Calculated properties

ZrMoS4 (space group Pm) by PBEsol+DMFT => largest lasting moment of a d shell in the paramagnet 0.310 μB, largest instantaneous moment of a d shell 1.772 μB, mass enhancement of the quasiparticles 1.139
ordered Sr0.25Ca0.75O (space group Pm-3m) by WC (remark: doubtful: it includes the strain energy of another functional's geometry) => energy of mixing from SrO and CaO in the Fm-3m structure 41.37 meV/atom
TiPtS4 (space group P-3m1) by rVV10 => volume 19.7 Å³ per atom
Zr2RuSi2 (space group Immm), under uniaxial strain of +0.5% in the [001] direction by PBEsol+DMFT => calculated band gap 0.00 eV
MgInBr2Cl (space group P4/mmm) by DFT-HSE06 => lattice constant a 5.367 Å, lattice constant c 4.888 Å, density 3.944 g/cm³, mean distance to the nearest neighbour 2.777 Å, mean distance from Br to its 2 nearest neighbours 2.683 Å
MgPb2SnSe4 (space group C2/m) by DFT-PBEsol => lowest optical phonon at the zone centre (negative if imaginary) 48.20 cm⁻¹
LiYTe2 (space group R-3m) by DFT-r2SCAN => formation energy -1.55 eV per atom
Au3BiSe4 (space group I-42m) by DFT-PBEsol => bulk modulus 66 GPa
NiPd3In2 (space group P-3m1) by PET-OMat-S (machine-learned potential) => volume 16.4 Å³ per atom
Ca2AgSb (space group Fm-3m) by PET-MAD-S 1.6+D3(BJ) (machine-learned potential) => longitudinal speed of sound in a polycrystal 3.887 km/s, transverse speed of sound in a polycrystal 2.211 km/s, elastic Debye temperature 246.8 K
SnGePAs (space group R3m), on the lattice of ZnGePAs by DFT-PBEsol => calculated band gap 0.00 eV
Ga5Al2SbAs6 (space group R3m), under uniaxial strain of +2% in the [11-20] direction by DFT-PBEsol => volume 23.8 Å³ per atom